DFT results

clean Si(001)-2×1, with its top layer of Sb, reaction N (adatom) + Sb (top layer) → N (top layer) + Sb (adatom) (incorporation of an adatom), 2.36 nm² cell; r2SCAN+rVV10; average N adatom–substrate bond length 2.02 angstrom